{"formula": "USbSe", "sg": "P4/nmm", "case": "(100) face, 4.1 Å film", "xc": "r²SCAN", "net magnetic moment μ [μ_B/atom]": 1.0}
{"formula": "RuCo2Ni2", "sg": "C2/m", "case": "(100) face, 3.6 Å film", "xc": "PBEsol", "net magnetic moment μ [μ_B/atom]": 1.0}
{"formula": "Cr2TeO6", "case": "(001) film, about 9 Å thick, with S for the outermost O", "xc": "r²SCAN", "net magnetic moment μ [μ_B/atom]": 0.4}
{"formula": "Ti2ZrMoS8", "sg": "C2/m", "xc": "HSE06", "net magnetic moment μ [μ_B/atom]": 0.2}
{"formula": "Mn3CoFe6Ni6", "sg": "I4mm", "xc": "PBEsol", "net magnetic moment μ [μ_B/atom]": 1.7}
{"formula": "VCrFe2", "sg": "F-43m", "case": "(110) face, 4.0 Å film", "xc": "r2SCAN+SOC", "remark": "doubtful", "net magnetic moment μ [μ_B/atom]": 0.9}
{"formula": "Hf2Co2In", "case": "(100) film, about 7 Å thick (on the ordered crystal's own axes), with Mn for the outermost Co", "xc": "r²SCAN", "net magnetic moment μ [μ_B/atom]": 0.8}
{"formula": "Rb2MnCu2Te4", "case": "(110) film, about 8 Å thick (on the ordered crystal's own axes), with S for the outermost Te", "xc": "LDA", "net magnetic moment μ [μ_B/atom]": 0.3}
{"formula": "AgMnBr3", "sg": "C2/m", "case": "(110) face, 11.5 Å film", "xc": "HSE06", "net magnetic moment μ [μ_B/atom]": 1.0}
{"formula": "GdCu2Si2", "sg": "I4/mmm", "case": "(100) face, 4.0 Å film", "xc": "TM", "net magnetic moment μ [μ_B/atom]": 1.4}
{"formula": "BaHo2PdO5", "sg": "P4/mbm", "case": "(101) face, 4.3 Å film", "xc": "PBEsol", "net magnetic moment μ [μ_B/atom]": 0.9}
{"formula": "Co3IrAl3Ga", "sg": "Pmmm", "xc": "PBEsol", "net magnetic moment μ [μ_B/atom]": 0.0}
{"formula": "GdVO4", "sg": "I41/a", "xc": "BEEF-vdW", "net magnetic moment μ [μ_B/atom]": 1.2}
{"formula": "Eu2PBr", "sg": "R-3m", "case": "(10-10) surface, 3.6 Å film", "xc": "HSEsol", "net magnetic moment μ [μ_B/atom]": 3.5}
{"formula": "Ti2Co7", "sg": "Fmmm", "case": "(001) surface, 17.4 Å film", "xc": "PBEsol", "net magnetic moment μ [μ_B/atom]": 0.8}
{"formula": "YFe4Sn6", "case": "(001) film, about 9 Å thick (on the ordered crystal's own axes), with Ge for the outermost Sn", "xc": "AM05", "net magnetic moment μ [μ_B/atom]": 0.6}